PBE predicts that cubic Cl6 Cs1 K1 Te1 (space group F-43m, cubic) has a density ρ of 2.840 g/cm³, an average nearest-neighbor distance of 2.839 Å, a length of lattice vector a of 10.62 Å, an average bond length from Cs to its 12 closest atoms of 3.756 Å and an average bond length from K to its 12 closest atoms of 3.756 Å.

PBE predicts that cubic Al4 N1 Sb3 (space group P-43m, cubic) has a density ρ of 4.298 g/cm³, an average nearest-neighbor distance of 2.263 Å, a length of lattice vector a of 5.731 Å and a mean nearest-neighbour (NN) separation for aluminum of 2.018 Å.

PBEsol predicts that B6AsN5 (space group P31m) has a density ρ of 4.148 g/cm³, an average nearest-neighbor distance of 1.623 Å, a length of lattice vector a of 4.664 Å, a c-axis length of 4.458 Å, an average bond length from As to its 4 closest atoms of 1.911 Å and an average bond length from N to its 4 closest atoms of 1.616 Å.

PBE gives Si4GeC3 (space group P-43m) a density ρ of 3.542 g/cm³, an average nearest-neighbor distance of 2.009 Å, a length of lattice vector a of 4.697 Å, an average bond length from C to its 4 closest atoms of 1.979 Å and an average bond length from Ge to its 4 closest atoms of 2.222 Å.

PBEsol predicts that triclinic Ge2 S1 Se3 (space group P1, triclinic) has a density ρ of 4.087 g/cm³, an average nearest-neighbor distance of 2.312 Å, a length of lattice vector a of 6.991 Å, a b-axis length of 7.093 Å, a c-axis length of 12.17 Å and an average bond length from Se to its 2 closest atoms of 2.374 Å.

LDA gives tetragonal Cs3 O8 Ta1 (space group I-42m, tetragonal) a density ρ of 5.651 g/cm³, an average nearest-neighbor distance of 1.863 Å, a length of lattice vector a of 7.243 Å, a c-axis length of 7.927 Å and an average bond length from Cs to its 8 closest atoms of 3.011 Å. In the lab, it shows a = 7.38, c = 8.36 Å (K3CrO8 type).

rev-vdW-DF2 gives hexagonal Br3 Co1 (space group P6_3/mcm, hexagonal) a density ρ of 4.911 g/cm³, an average nearest-neighbor distance of 2.394 Å, a length of lattice vector a of 6.281 Å, a c-axis length of 5.911 Å and an average bond length from Br to its 2 closest atoms of 2.394 Å.

r2SCAN predicts that CsKGe2I6 (space group R3m) has a density ρ of 4.026 g/cm³, an average nearest-neighbor distance of 2.990 Å, a length of lattice vector a of 8.366 Å, a c-axis length of 22.02 Å, an average bond length from Cs to its 12 closest atoms of 4.293 Å and an average bond length from K to its 12 closest atoms of 4.325 Å.

PBE gives Ca3CdF8 (space group Pm-3m) a density ρ of 3.828 g/cm³, an average nearest-neighbor distance of 2.383 Å, a length of lattice vector a of 5.505 Å, an average bond length from Ca to its 8 closest atoms of 2.383 Å and an average bond length from Cd to its 8 closest atoms of 2.386 Å.

PBE gives monoclinic Al2 As1 Ga2 N2 P1 (space group Pm, monoclinic) a density ρ of 4.113 g/cm³, an average nearest-neighbor distance of 2.062 Å, an average bond length from P to its 4 closest atoms of 2.318 Å and an average bond length from As to its 4 closest atoms of 2.371 Å.

PBEsol gives trigonal Hg3 Mg3 S1 Se5 (space group P31m, trigonal) a density ρ of 5.654 g/cm³, an average nearest-neighbor distance of 2.551 Å, a length of lattice vector a of 7.379 Å, a c-axis length of 6.861 Å, an average bond length from S to its 4 closest atoms of 2.527 Å and an average bond length from Se to its 4 closest atoms of 2.613 Å.

PBEsol predicts that monoclinic As1 Ga6 In6 P9 Sb2 (space group Pm, monoclinic) has a density ρ of 4.884 g/cm³, an average nearest-neighbor distance of 2.442 Å, a length of lattice vector a of 7.086 Å, a b-axis length of 8.197 Å, a c-axis length of 9.979 Å and a β (conventional cell) of 90.56 °.

PBEsol gives tetragonal Co1 Fe1 Ni6 Pd6 V2 (space group I-42m, tetragonal) a density ρ of 10.09 g/cm³, an average nearest-neighbor distance of 2.563 Å, a length of lattice vector a of 5.205 Å, a c-axis length of 14.67 Å, an average bond length from Fe to its 12 closest atoms of 2.574 Å and an average bond length from Co to its 12 closest atoms of 2.570 Å.

PBEsol predicts that tetragonal Li3 Se2 Te1 Tl1 (space group P4/mmm, tetragonal) has a density ρ of 4.677 g/cm³, an average nearest-neighbor distance of 2.791 Å, a length of lattice vector a of 5.583 Å, a c-axis length of 5.818 Å, an average bond length from Te to its 6 closest atoms of 2.831 Å and an average bond length from Se to its 6 closest atoms of 2.831 Å.

PBE predicts that orthorhombic Al1 Ga2 Sb3 (space group Imm2, orthorhombic) has a density ρ of 4.894 g/cm³, an average nearest-neighbor distance of 2.691 Å and an average bond length from Al to its 4 closest atoms of 2.696 Å.

PBEsol gives trigonal Al6 Cd1 In2 Sb3 Sr3 (space group P31m, trigonal) a density ρ of 4.572 g/cm³, an average nearest-neighbor distance of 2.796 Å, a length of lattice vector a of 7.734 Å, a c-axis length of 7.938 Å, an average bond length from In to its 4 closest atoms of 2.701 Å and an average bond length from Cd to its 4 closest atoms of 2.633 Å.

r2SCAN gives ZrTiW12 (space group Cmmm) a density ρ of 17.05 g/cm³, an average nearest-neighbor distance of 2.732 Å, a length of lattice vector a of 4.530 Å, a b-axis length of 31.74 Å, a c-axis length of 3.177 Å and an average bond length from Ti to its 8 closest atoms of 2.809 Å.

PBEsol gives monoclinic Al1 Ga1 H8 K1 Rb1 (space group P2/m, monoclinic) a density ρ of 2.662 g/cm³, an average nearest-neighbor distance of 1.902 Å, an average bond length from Al to its 6 closest atoms of 1.764 Å and an average bond length from Ga to its 6 closest atoms of 1.797 Å.

PBEsol gives monoclinic Al1 Hf2 N6 Ti1 Zr2 (space group C2, monoclinic) a density ρ of 8.965 g/cm³, an average nearest-neighbor distance of 2.132 Å, a length of lattice vector a of 5.423 Å, a b-axis length of 9.373 Å, a c-axis length of 5.417 Å and a β (conventional cell) of 110.0 °.

PBE predicts that orthorhombic Hf1 O8 Ti2 Zr1 (space group C222, orthorhombic) has a density ρ of 5.238 g/cm³, an average nearest-neighbor distance of 1.998 Å, a length of lattice vector a of 5.537 Å, a b-axis length of 10.20 Å, a c-axis length of 5.537 Å and an average bond length from Zr to its 6 closest atoms of 2.089 Å.

PBEsol predicts that rhombohedral La1 O3 Ti1 (space group R-3c, rhombohedral) has a density ρ of 6.503 g/cm³, an average nearest-neighbor distance of 2.079 Å, a length of lattice vector a of 5.574 Å, a c-axis length of 13.37 Å and an average bond length from Ti to its 6 closest atoms of 1.985 Å.

PBEsol gives CuAg2TaSe4 (space group P-42m) a density ρ of 6.204 g/cm³, an average nearest-neighbor distance of 2.456 Å, a length of lattice vector a of 6.046 Å, a c-axis length of 5.683 Å, an average bond length from Cu to its 4 closest atoms of 2.395 Å and an average bond length from Ag to its 4 closest atoms of 2.605 Å.

PBEsol gives AlGa3P2As2 (space group Pm) a density ρ of 4.343 g/cm³, an average nearest-neighbor distance of 2.382 Å, a length of lattice vector a of 6.451 Å, a b-axis length of 3.916 Å, a c-axis length of 6.782 Å and a β (conventional cell) of 90.00 °.

LDA gives triclinic As2 B1 Cs1 O8 Zn1 (space group P-1, triclinic) a density ρ of 4.268 g/cm³, an average nearest-neighbor distance of 1.716 Å, a length of lattice vector a of 7.552 Å, a b-axis length of 7.820 Å, a c-axis length of 8.052 Å and an average bond length from As to its 4 closest atoms of 1.704 Å.